DFT results

SrCuScTe3 (#11) | r²SCAN+rVV10 | NN Cu–Te separation 2.65 angstrom | NN Sc–Te separation 2.87 angstrom | NN Sr–Te separation 3.31 angstrom